Within DFT (PBEsol), a freestanding sheet of CdF2 is found to have an average two-dimensional elastic modulus E2D of 39.09 N/m.
A sheet of TiSe2 was studied in CHGNet 0.3.0 (machine-learned potential), where its average two-dimensional elastic modulus E2D equals 15.37 N/m.
Within revPBE, a sheet of Bi2Te3 is found to have an average two-dimensional elastic modulus E2D of 52.09 N/m.
A freestanding sheet of InSe was studied in DFT (PBE), where its average two-dimensional elastic modulus E2D equals 46.98 N/m.
A freestanding sheet of SnS2 was studied in PET-MAD-S 1.6 (machine-learned potential), where its average two-dimensional elastic modulus E2D equals 67.94 N/m.
A freestanding sheet of Ge was studied in DFT-LDA, where its average two-dimensional elastic modulus E2D equals 60.16 N/m.
A sheet of AlBN2 was studied in PBE+D3, where its average two-dimensional elastic modulus E2D equals 148.3 N/m.
Within GFN1-xTB (tight binding), a freestanding sheet of C is found to have an average two-dimensional elastic modulus E2D of 346.2 N/m.
A freestanding sheet of GaTlSSe was studied in PBE+D4, where its average two-dimensional elastic modulus E2D equals 53.68 N/m.
A freestanding sheet of BiSbTe3 was studied in DFT (PBE), where its average two-dimensional elastic modulus E2D equals 52.03 N/m.
A freestanding sheet of PbPS3 was studied in PET-OMAD-S (machine-learned potential), where its average two-dimensional elastic modulus E2D equals 15.37 N/m.
Within r2SCAN meta-GGA, a freestanding sheet of Bi2Se3 is found to have an average two-dimensional elastic modulus E2D of 65.73 N/m.
A freestanding sheet of Si was studied in MACE-MPA-0 (machine-learned potential), where its average two-dimensional elastic modulus E2D equals 23.70 N/m.
Within DFT (PBE), a sheet of InGaSe2 is found to have an average two-dimensional elastic modulus E2D of 54.38 N/m.
A freestanding sheet of TiS3 was studied in PET-MAD-S 1.6 (machine-learned potential), where its average two-dimensional elastic modulus E2D equals 89.77 N/m.
A sheet of PdTa2Te5 was studied in DFT (PBEsol), where its average two-dimensional elastic modulus E2D equals 66.26 N/m.
Within DFT (PBE), a freestanding sheet of PtSe2 is found to have an average two-dimensional elastic modulus E2D of 66.84 N/m.
Within SevenNet-0 (machine-learned potential), a sheet of HfSe2 is found to have an average two-dimensional elastic modulus E2D of 48.12 N/m.
Within LAK, a freestanding sheet of WTe2 is found to have an average two-dimensional elastic modulus E2D of 84.40 N/m.
A freestanding sheet of PdTe2 was studied in r2SCAN meta-GGA, where its average two-dimensional elastic modulus E2D equals 38.54 N/m.
A freestanding sheet of ordered GaTe0.5Se0.5 was studied in r2SCAN meta-GGA, where its average two-dimensional elastic modulus E2D equals 68.46 N/m.
Within PET-OMAD-S (machine-learned potential), a freestanding sheet of TaS2 is found to have an average two-dimensional elastic modulus E2D of 87.11 N/m.
Within PET-OMat-S (machine-learned potential), a freestanding sheet of VSeTe is found to have an average two-dimensional elastic modulus E2D of 50.79 N/m.
Within DFT (PBE), a freestanding sheet of ordered GaSe0.5S0.5 is found to have an average two-dimensional elastic modulus E2D of 70.49 N/m.